DFT results

## CdZnTe2 [No. 115]
r²SCAN results
volume per atom: 31.8 Å3/atom

## HfSnS2Se2 [No. 156], (0001)-plane biaxial strain: +3%
PBE+D3(BJ) results
volume per atom: 24.5 Å3/atom

## SiGa [No. 221]
PET-OMAD-S (machine-learned potential) results
volume per atom: 16.2 Å3/atom

## C2Si3 [No. 8], uniaxial strain ∥ [100]: -1.2%
PBEsol results
volume per atom: 11.9 Å3/atom

## Ta3V3B8 [No. 8], (001)-plane biaxial strain: -1.2%
r²SCAN results
volume per atom: 9.3 Å3/atom

## MgSnN2 [P3m1], at 10 GPa
LDA results
volume per atom: 12.8 Å3/atom

## CuPt-ordered InGaAs2 [No. 160], (0001)-plane biaxial strain: +1.2%
PET-OMat-S (machine-learned potential) results
volume per atom: 27.3 Å3/atom

## BeGeP2 [No. 122], uniaxial strain ∥ [001]: +1.5%
RPBE results
volume per atom: 18.3 Å3/atom

## Zr3Mo3Bi2 [No. 155]
SevenNet-0 (machine-learned potential) results
volume per atom: 20.7 Å3/atom

## PbCd3Se2Te2 [No. 6], (010)-plane biaxial strain: -2.4%
PBE results
volume per atom: 34.4 Å3/atom

## Ge3Si3N8 [No. 6], (001)-plane biaxial strain: -0.75%
MACE-MPA-0 (machine-learned potential) results
volume per atom: 11.5 Å3/atom

## AgCu2Br3 [No. 119]
PBEsol results
volume per atom: 23.8 Å3/atom